DFT results

CdPbO3 (R-3) (on the lattice of CdSnO3) was studied in hybrid DFT (HSE06), where its calculated energy gap equals 1.53 eV.
tetragonal ordered TaMo0.5W0.5Co4 (#115) was studied in DFT (LDA), where its calculated energy gap equals 0.00 eV.
Within DFT (LDA), monoclinic SSeSn6Te4 (#8) (on the lattice of Zn6SSeTe4) is found to have a calculated energy gap of 0.00 eV.
Within SCAN+rVV10, tetragonal GaPt6Sc (#123) is found to have a calculated energy gap of 0.00 eV.
Cd2AuZn3 (R-3m) was studied in DFT (PBEsol), where its calculated energy gap equals 0.00 eV.
Within hybrid DFT (HSE06), rhombohedral Al6InP7 (#160) is found to have a calculated energy gap of 1.71 eV.
Within DD-r2SCANH, trigonal Al3As6Ga2In (#156) (+0.8% uniaxial strain along [11-20]) is found to have a calculated energy gap of 1.35 eV.
Mg2AsP7 (P1) was studied in hybrid DFT (HSE06), where its calculated energy gap equals 1.09 eV.